DFT results

compound & space group & case & theory & remark & substitutional energy [eV] \\
\hline
orthorhombic InS & #58 & Hg$_{In}$, sublattice concentration 1/16 & GGA-PBEsol & - & 1.4 \\
Y4InSnC2 & P-6m2 & Ge substituting for In, 1 in 4 & DFT-LDA & doubtful: it includes the strain energy of another functional's geometry & -0.2 \\
tetragonal Mg$_2$Sr$_3$ & #127 & La$_{Sr}$ (14-fold site), sublattice concentration 1/24 & MS1 & doubtful: it includes the strain energy of another functional's geometry & 0.5 \\
La6Sn2NO & Fm-3m & C substituting for N, 1 in 4 & GGA-PBEsol & - & 2.7 \\
triclinic GaMg$_2$Ba$_2$ & #2 & Si$_{Ga}$, sublattice concentration 1/6 & GGA-PBEsol & - & 0.0 \\
L10 IrNb & - & Ba$_{Nb}$, sublattice concentration 1/16 & MACE-MPA-0 (machine-learned potential) & - & 4.8 \\
tetragonal HfCoFeSi$_2$ & #119 & Ga$_{Co}$, sublattice concentration 1/5 & optPBE-vdW & doubtful: it includes the strain energy of another functional's geometry & 2.1 \\
tetragonal Al$_5$Ni$_3$PtCo & #99 & Hg$_{Al}$ (site 5 of 5), sublattice concentration 1/20 & rev-vdW-DF2 & doubtful: it includes the strain energy of another functional's geometry & 2.1 \\
monoclinic TiHf$_3$S$_8$ & #3 & Sn$_{Hf}$ (site 2 of 3), sublattice concentration 1/6 & GGA-PBEsol & - & 3.7 \\
trigonal GaTiHfC & #164 & Si$_{C}$ (next to 6 Ti), sublattice concentration 1/8 & HSE06 hybrid DFT & doubtful: it includes the strain energy of another functional's geometry & 2.8 \\
tetragonal LaBaO & #129 & Gd$_{La}$, sublattice concentration 1/8 & r2SCAN meta-GGA & doubtful: the cell isn't fully relaxed & -1.0 \\
monoclinic Ga$_2$Ni$_4$La$_3$ & #12 & Al$_{Ga}$, sublattice concentration 1/6 & DFT-LDA & doubtful: it includes the strain energy of another functional's geometry & 0.2 \\
monoclinic Au$_4$Pd$_2$Ti & #12 & Mo$_{Ti}$, sublattice concentration 1/4 & MS-PBEl & doubtful: it includes the strain energy of another functional's geometry & 2.5 \\
orthorhombic NiPt$_3$La$_2$Si$_4$ & #21 & As$_{Si}$ (site 2 of 3), sublattice concentration 1/12 & HSE06 hybrid DFT & - & 0.5 \\
tetragonal HfCo$_2$Si$_2$ & #139 & Rh$_{Si}$, sublattice concentration 1/10 & SG4 & - & 2.3 \\
orthorhombic Sr$_2$OTe & #63 & Sb$_{Te}$, sublattice concentration 1/8 & TM & doubtful: it includes the strain energy of another functional's geometry & 2.2 \\